When the initial uptake of trimethylindium after the inhibitor (dimethylamino)trimethylsilane (100 Pa; a full layer wherever it stays) on uncovered TiN(100) compared with amorphous SiO₂ having an OH density of 4.1 nm⁻² (precursor at 10 Pa) is calculated with transition-state theory on rev-vdW-DF2//r2SCAN+rVV10 (no better than guessing on published processes) (remark: this method missed its lab check on sticking probabilities; first steps on ideal surfaces, not a film's selectivity; one patch of a glass that a learned potential made; the limits are for a further step that takes 1 s or no time; the slab has a lower form; this approach missed its lab check on selectivity; uptake on SiO2 may be too high), the lower limit of log10 of the uptake rate on TiN(100) over that on SiO2 (150 °C) is 8.5, the lower limit of log10 of the uptake rate on TiN(100) over that on SiO2 (250 °C) is 4.7, the upper limit of log10 of the uptake rate on TiN(100) over that on SiO2 (150 °C) is 17.4 and the upper limit of log10 of the uptake rate on TiN(100) over that on SiO2 (250 °C) is 14.5.